{"formula": "CuSiNS", "sg": "#160", "xc": "PET-MAD-S 1.6 (machine-learned potential)", "atomic volume [Å3/atom]": 19.5}
{"formula": "TiAl3-type Pd3In", "sg": "I4/mmm", "case": "-3% biaxial strain in the (001) plane", "xc": "HSE06 hybrid DFT", "density of states within about 0.2 eV of the Fermi energy [states/eV per atom]": 0.300, "mean Fermi velocity ⟨vF⟩ [10⁵ m/s]": 9.001}